HSE gives double perovskite barium manganese tungstate a magnetic moment of 0.00 μ_B/atom.
r²SCAN predicts that LiGeF5 (C2/c) has an E_form of -2.82 eV per atom.
r²SCAN predicts that an isolated Co solute atom in Hf4InN (P2/m) has a Co solution energy E_sol of 0.57 eV, a Co solution enthalpy at saturation of 1.39 eV and a lattice volume change per dissolved cobalt atom of -7.5 Å3.
r²SCAN gives half-Heusler HfRhBi a theoretical E_g^dir of 0.57 eV.